DFT results

Ir(acac)(CO)$_2$* → Ir(acac)(CO)* + CO* on Ir(111) (Zn precoverage 15.5 nm⁻²), 1.61 nm² cell, acac: acetylacetonate by optB88-vdW//rev-vdW-DF2 (remark: the same calculation in rev-vdW-DF2 missed its lab check on clean surfaces' barriers; it binds differently on the clean surface) → ΔΔE_TS (covered − clean, each vs. gas phase) 2.67 eV